Calculated properties

Q: What does r2SCAN meta-GGA give for Al-doped m-ZrO2 (P21/c), 12.5 cat% Al, with 3.12% compensating O vacancies (cell and ions relaxed to zero stress, single Zr28Al4O62 SQS cell)?
A: The mean static dielectric constant at fixed strain is 20.5, the smallest principal static relative permittivity, strain-clamped is 17.0, the intermediate principal static dielectric constant (strain-clamped) is 20.9 and the largest principal static relative permittivity ε^S is 23.7.

Task: estimate the r2SCAN+rVV10 with PBEsol's Born charges and ε∞ result for Al-doped rutile TiO2 with 2 Al replacing Ti and 1 O vacancy per 16 formula units (fully strained single-domain (101) epilayer on MoO2, lowest-energy configuration sampled, SG P1, axes as in ideal rutile, at 0 K and constant strain) (remark: this method missed its lab check; the rutile cell can't hold a distortion that may lower it; for one orientation of the dopants; the cell is polar, so this may be a frozen ferroelectric's response; undoped rutile TiO2 comes out much too soft).
Answer: average static dielectric constant 124, through-thickness static relative permittivity 105, static relative permittivity along the a axis 112, static dielectric constant along b 134 and static εr along c 126

Task: estimate the DFT-LDA result for monoclinic (P21/c) HfO2 with Lu on 12.5% of the cation sites and compensating vacancies on 3.12% of the O sites (stress-free, one quasi-random Hf28Lu4O62 cell).
Answer: mean static dielectric constant at fixed strain 16.6, smallest principal static relative permittivity, strain-clamped 14.1, intermediate principal static dielectric constant (strain-clamped) 17.0 and largest principal static relative permittivity ε^S 18.5

Task: estimate the DFT-LDA result for Sr-doped, O-deficient tetragonal HfO2 (P42/nmc) with Sr on 3.12% of cation sites and compensating vacancies on 1.56% of O sites (Hf31SrO63 SQS supercell, one configuration, matched to the polar phase's (001) plane at -3% biaxial strain, own lowest-energy orientation) (remark: the same calculation in r2SCAN+rVV10 missed its lab check; the tetragonal cell is distorted, and is tetragonal only on average).
Answer: mean static dielectric constant at fixed strain 30.5, static εzz at fixed strain (z along both the film normal and the fourfold axis) 34.7, smallest principal static relative permittivity, strain-clamped 23.1, intermediate principal static dielectric constant (strain-clamped) 30.9 and largest principal static relative permittivity ε^S 37.4

Task: estimate the DFT (PBEsol) result for P42/nmc Hf0.5Zr0.5O2 containing 3.12% uncompensated V_O per O site (cell and ions relaxed to zero stress, single Hf16Zr16O62 SQS cell) (remark: the same calculation in r2SCAN+rVV10 missed its lab check).
Answer: mean static dielectric constant at fixed strain 64.5, smallest principal static relative permittivity, strain-clamped 19.3, intermediate principal static dielectric constant (strain-clamped) 86.2 and largest principal static relative permittivity ε^S 87.9

Task: estimate the HSE06 hybrid DFT result for P21/c monoclinic Hf0.5Zr0.5O2 with cation-site Al (3.12%) and anion-site F (1.56%) (cell and ions relaxed to zero stress, single Zr16Hf15AlO63F SQS cell).
Answer: mean static dielectric constant at fixed strain 17.8, smallest principal static relative permittivity, strain-clamped 15.1, intermediate principal static dielectric constant (strain-clamped) 18.6 and largest principal static relative permittivity ε^S 19.9

Task: estimate the r2SCAN+rVV10 with PBEsol's Born charges and ε∞ result for a rutile TiO2/HfO2 (001) superlattice (alternating 2 and 1 cation planes, relaxed to zero stress, space group P21/c, ideal rutile axes with a ≤ b, single-domain response at constant strain and 0 K) (remark: this method missed its lab check; the rutile cell can't hold a distortion that may lower it; functionals give different space groups; undoped rutile TiO2 comes out much too soft).
Answer: average static dielectric constant 96.5, ε⊥(ω = 0) normal to the layers 89.8, static relative permittivity along the a axis 94.8, static dielectric constant along b 105 and static εr along c 89.8

Task: estimate the DFT (PBEsol) result for Gd-doped m-Hf0.5Zr0.5O2 (P21/c), 12.5 cat% Gd, with 3.12% compensating O vacancies (Hf14Zr14Gd4O62 SQS supercell, one configuration, matched to the polar phase's (001) plane at +2% biaxial strain, own lowest-energy orientation) (remark: not checked against measurements).
Answer: mean static dielectric constant at fixed strain 19.3, εzz(0) at fixed strain, z along the film normal, long and twofold axes perpendicular to z 21.6, orientationally averaged ε∞ 4.98, smallest principal static relative permittivity, strain-clamped 16.8, intermediate principal static dielectric constant (strain-clamped) 19.5 and largest principal static relative permittivity ε^S 21.6

Task: estimate the DFT (PBEsol) result for the tetragonal polymorph of HfO2 (P42/nmc) with titanium replacing 12.5% of the host cations (Hf28Ti4O64 SQS supercell, one configuration, matched to the polar phase's (001) plane at +2% biaxial strain, own lowest-energy orientation) (remark: the same calculation in r2SCAN+rVV10 missed its lab check; the tetragonal cell is distorted, and is tetragonal only on average).
Answer: mean static dielectric constant at fixed strain 31.8, static relative permittivity perpendicular to the film plane, strain held fixed, 4-fold axis lying in the plane 33.5, smallest principal static relative permittivity, strain-clamped 18.8, intermediate principal static dielectric constant (strain-clamped) 33.4 and largest principal static relative permittivity ε^S 43.1

Task: estimate the DFT-LDA result for P21/c monoclinic ZrO2 with 3.12% Al and 3.12% Gd cation-site substitution and 1.56% compensating O-site vacancies (cell and ions relaxed to zero stress, single Zr30AlGdO63 SQS cell).
Answer: mean static dielectric constant at fixed strain 19.5, smallest principal static relative permittivity, strain-clamped 16.4, intermediate principal static dielectric constant (strain-clamped) 20.4 and largest principal static relative permittivity ε^S 21.6

Q: What does DFT-LDA give for the tetragonal polymorph of Hf0.5Zr0.5O2 (P42/nmc) with cerium replacing 37.5% of the host cations (cell and ions relaxed to zero stress, single Ce12Hf10Zr10O64 SQS cell) (remark: the same calculation in r2SCAN+rVV10 missed its lab check; the tetragonal cell is distorted, and is tetragonal only on average)?
A: The mean static dielectric constant at fixed strain is 34.4, the smallest principal static relative permittivity, strain-clamped is 30.1, the intermediate principal static dielectric constant (strain-clamped) is 34.6 and the largest principal static relative permittivity ε^S is 38.5.

Q: What does r2SCAN+rVV10 give for polar orthorhombic (Pca21) Hf0.5Zr0.5O2 with Sb on 6.25% of the cation sites and compensating vacancies on 1.56% of the O sites (stress-free, one quasi-random Hf15Zr15Sb2O63 cell)?
A: The mean static dielectric constant at fixed strain is 24.1, the long-axis (a) static dielectric constant, strain-clamped is 21.8, the ε22^S (static) is 25.4 and the static k value along the polar c axis at fixed strain is 25.0.

Task: estimate the r2SCAN meta-GGA result for Si/Ti co-substituted HfO2 (monoclinic, P21/c) with cation fractions of 3.12% and 3.12%, respectively (cell and ions relaxed to zero stress, single Hf30SiTiO64 SQS cell).
Answer: mean static dielectric constant at fixed strain 18.2, smallest principal static relative permittivity, strain-clamped 15.0, intermediate principal static dielectric constant (strain-clamped) 18.5 and largest principal static relative permittivity ε^S 21.1

Task: estimate the r2SCAN meta-GGA result for monoclinic (P21/c) Hf0.5Zr0.5O2 with uncompensated vacancies on 6.25% of the O sites (stress-free, one quasi-random Hf16Zr16O60 cell) (remark: not checked against measurements).
Answer: mean static dielectric constant at fixed strain 19.7, orientationally averaged ε∞ 5.71, smallest principal static relative permittivity, strain-clamped 16.6, intermediate principal static dielectric constant (strain-clamped) 20.0 and largest principal static relative permittivity ε^S 22.6

Q: What does DFT (PBEsol) give for polar orthorhombic (Pca21) Hf0.5Zr0.5O2 ((011) film at +2% biaxial strain, one quasi-random Hf16Zr16O64 cell) (remark: not checked against measurements)?
A: The mean static dielectric constant at fixed strain is 26.6, the through-thickness static dielectric constant at fixed strain is 27.4, the orientationally averaged ε∞ is 5.32, the long-axis (a) static dielectric constant, strain-clamped is 22.9, the ε22^S (static) is 28.9 and the static k value along the polar c axis at fixed strain is 28.1.

Task: estimate the r2SCAN meta-GGA result for La-doped, O-deficient tetragonal ZrO2 (P42/nmc) with La on 12.5% of cation sites and compensating vacancies on 3.12% of O sites (Zr28La4O62 SQS supercell, one configuration, matched to the polar phase's (001) plane at +2% biaxial strain, own lowest-energy orientation) (remark: the same calculation in r2SCAN+rVV10 missed its lab check; the tetragonal cell is distorted, and is tetragonal only on average).
Answer: mean static dielectric constant at fixed strain 32.6, static relative permittivity perpendicular to the film plane, strain held fixed, 4-fold axis lying in the plane 37.9, smallest principal static relative permittivity, strain-clamped 23.6, intermediate principal static dielectric constant (strain-clamped) 33.6 and largest principal static relative permittivity ε^S 40.4

Q: What does DFT-LDA give for polar orthorhombic (Pca21) ZrO2 with Sc on 12.5% of the cation sites and Ta on 12.5% of the cation sites (stress-free, one quasi-random Zr24Sc4Ta4O64 cell)?
A: The mean static dielectric constant at fixed strain is 24.8, the long-axis (a) static dielectric constant, strain-clamped is 21.8, the ε22^S (static) is 27.2 and the static k value along the polar c axis at fixed strain is 25.5.

Q: What does r2SCAN meta-GGA give for cerium-doped HfO2, monoclinic P21/c polymorph, 6.25% cation-site doping (Hf30Ce2O64 SQS supercell, one configuration, matched to the polar phase's (111) plane at +3% biaxial strain, own lowest-energy orientation) (remark: not checked against measurements)?
A: The mean static dielectric constant at fixed strain is 20.1, the static κ normal to the film at fixed strain, with the long axis about 55° and the 2-fold axis about 55° off the film normal and the normal in the obtuse angle is 20.4, the orientationally averaged ε∞ is 4.80, the smallest principal static relative permittivity, strain-clamped is 16.5, the intermediate principal static dielectric constant (strain-clamped) is 20.9 and the largest principal static relative permittivity ε^S is 22.9.

Q: What does DFT-LDA give for polar orthorhombic (Pca21) ZrO2 with La on 6.25% of the cation sites and compensating vacancies on 1.56% of the O sites ((001) film at -3% biaxial strain, one quasi-random Zr30La2O63 cell) (remark: not checked against measurements)?
A: The mean static dielectric constant at fixed strain is 25.5, the through-thickness static dielectric constant at fixed strain is 30.5, the orientationally averaged ε∞ is 5.49, the long-axis (a) static dielectric constant, strain-clamped is 20.7, the ε22^S (static) is 25.3 and the static k value along the polar c axis at fixed strain is 30.5.

Q: What does DFT-LDA give for Sc-doped m-HfO2 (P21/c), 12.5 cat% Sc, with 3.12% compensating O vacancies (Hf28Sc4O62 SQS supercell, one configuration, matched to the polar phase's (111) plane at +2% biaxial strain, own lowest-energy orientation) (remark: not checked against measurements)?
A: The mean static dielectric constant at fixed strain is 18.1, the static κ normal to the film at fixed strain, with the long axis about 55° and the 2-fold axis about 55° off the film normal and the normal in the obtuse angle is 19.1, the orientationally averaged ε∞ is 5.06, the smallest principal static relative permittivity, strain-clamped is 15.6, the intermediate principal static dielectric constant (strain-clamped) is 19.3 and the largest principal static relative permittivity ε^S is 19.3.

Q: What does DFT (PBEsol) give for rutile TiO2 with 4 Y for Ti and 2 O vacancies in 8 formula units (lowest arrangement found, stress-free, space group P1, the ideal rutile cell's axes a ≤ b, single domain at 0 K and fixed strain) (remark: the same calculation in r2SCAN+rVV10 missed its lab check; the rutile cell is probably only metastable; undoped rutile TiO2 comes out much too soft)?
A: The average static dielectric constant is 17.3, the static relative permittivity along the a axis is 14.6, the static dielectric constant along b is 17.3 and the static εr along c is 19.8.

Q: What does HSE06 hybrid DFT give for P21/c monoclinic ZrO2 with cation-site Sc (12.5%) and anion-site F (6.25%) (cell and ions relaxed to zero stress, single Zr28Sc4O60F4 SQS cell)?
A: The mean static dielectric constant at fixed strain is 18.3, the smallest principal static relative permittivity, strain-clamped is 15.9, the intermediate principal static dielectric constant (strain-clamped) is 19.2 and the largest principal static relative permittivity ε^S is 19.8.

Q: What does DFT (PBEsol) give for polar orthorhombic (Pca21) ZrO2 with Lu on 6.25% of the cation sites and Nb on 6.25% of the cation sites (cell and ions relaxed to zero stress, single Zr28Lu2Nb2O64 SQS cell)?
A: The mean static dielectric constant at fixed strain is 27.0, the long-axis (a) static dielectric constant, strain-clamped is 23.3, the ε22^S (static) is 29.8 and the static k value along the polar c axis at fixed strain is 28.0.

Task: estimate the r2SCAN+rVV10 with PBEsol's Born charges and ε∞ result for a rutile TiO2/SnO2 (110) superlattice (3 and 1 cation planes in turn, stress-free, space group P1, the ideal rutile cell's axes a ≤ b, single domain at 0 K and fixed strain) (remark: this method missed its lab check; the rutile cell can't hold a distortion that may lower it; the cell is polar, so this may be a frozen ferroelectric's response; undoped rutile TiO2 comes out much too soft).
Answer: average static dielectric constant 218, ε⊥(ω = 0) normal to the layers 43.8, static relative permittivity along the a axis 45.3, static dielectric constant along b 43.8 and static εr along c 570

Task: estimate the DFT-LDA result for Hf-substituted anatase TiO2 (3 Hf on Ti sites per 8 formula units) (one SQS realization, zero-stress geometry, s.g. P2, axes in the parent anatase setting with a ≤ b, fixed-cell monodomain response at 0 K) (remark: the same calculation in r2SCAN+rVV10 missed its lab check).
Answer: average static dielectric constant 55.1, static relative permittivity along the a axis 72.3, static dielectric constant along b 72.3 and static εr along c 20.8

Task: estimate the r2SCAN meta-GGA result for polar orthorhombic ZrO2 (space group 29) with cation-site Sr at 3.12% and compensating O vacancies on 1.56% of the O sublattice ((111) film, +2% epitaxial strain, one Zr31SrO63 SQS supercell) (remark: not checked against measurements).
Answer: mean static dielectric constant at fixed strain 29.0, through-thickness static dielectric constant at fixed strain 28.1, orientationally averaged ε∞ 4.95, long-axis (a) static dielectric constant, strain-clamped 23.3, ε22^S (static) 30.8 and static k value along the polar c axis at fixed strain 33.0

Q: What does r2SCAN meta-GGA give for Ca-doped, O-deficient tetragonal HfO2 (P42/nmc) with Ca on 3.12% of cation sites and compensating vacancies on 1.56% of O sites (Hf31CaO63 SQS supercell, one configuration, matched to the polar phase's (111) plane at +2% biaxial strain, own lowest-energy orientation) (remark: the same calculation in r2SCAN+rVV10 missed its lab check; the tetragonal cell is distorted, and is tetragonal only on average; linear only in small fields)?
A: The mean static dielectric constant at fixed strain is 30.6, the out-of-plane static permittivity at fixed strain, fourfold axis about 55° from the film normal is 26.2, the smallest principal static relative permittivity, strain-clamped is 20.4, the intermediate principal static dielectric constant (strain-clamped) is 31.8 and the largest principal static relative permittivity ε^S is 39.6.

Task: estimate the DFT (PBEsol) result for Ruddlesden-Popper Sr2TiO4 with 2 Al for Ti and 1 O vacancy in 4 formula units (lowest arrangement found, stress-free, space group Cmmm, the ideal Ruddlesden-Popper cell's axes a ≤ b, single domain at 0 K and fixed strain) (remark: the same calculation in r2SCAN+rVV10 missed its lab check).
Answer: average static dielectric constant 37.0, static relative permittivity along the a axis 48.2, static dielectric constant along b 49.0 and static εr along c 14.0

Q: What does DFT (PBEsol) give for polar orthorhombic ZrO2 (space group 29) with cation-site Sc at 6.25% and compensating O vacancies on 1.56% of the O sublattice (cell and ions relaxed to zero stress, single Zr30Sc2O63 SQS cell)?
A: The mean static dielectric constant at fixed strain is 26.2, the long-axis (a) static dielectric constant, strain-clamped is 22.3, the ε22^S (static) is 28.0 and the static k value along the polar c axis at fixed strain is 28.2.

Task: estimate the HSE06 hybrid DFT result for Ga-doped m-Hf0.5Zr0.5O2 (P21/c), 6.25 cat% Ga, with 1.56% compensating O vacancies (cell and ions relaxed to zero stress, single Hf15Zr15Ga2O63 SQS cell).
Answer: mean static dielectric constant at fixed strain 17.9, smallest principal static relative permittivity, strain-clamped 15.4, intermediate principal static dielectric constant (strain-clamped) 18.4 and largest principal static relative permittivity ε^S 20.0

Q: What does r2SCAN meta-GGA give for polar orthorhombic (Pca21) HfO2 with Sc on 6.25% of the cation sites and Ta on 6.25% of the cation sites (stress-free, one quasi-random Hf28Sc2Ta2O64 cell)?
A: The mean static dielectric constant at fixed strain is 22.2, the long-axis (a) static dielectric constant, strain-clamped is 19.7, the ε22^S (static) is 24.4 and the static k value along the polar c axis at fixed strain is 22.7.

Task: estimate the r2SCAN+rVV10 result for Be-doped m-ZrO2 (P21/c), 6.25 cat% Be, with 3.12% compensating O vacancies (cell and ions relaxed to zero stress, single Zr30Be2O62 SQS cell).
Answer: mean static dielectric constant at fixed strain 18.2, smallest principal static relative permittivity, strain-clamped 15.6, intermediate principal static dielectric constant (strain-clamped) 18.8 and largest principal static relative permittivity ε^S 20.2